DFT results

## chalcopyrite BeSnAs2 in I-42d
hybrid DFT (HSE06) results
volume: 22 Å³/atom

## gamma′-trinickel aluminide
DFT (r2SCAN) results
volume: 11 Å³/atom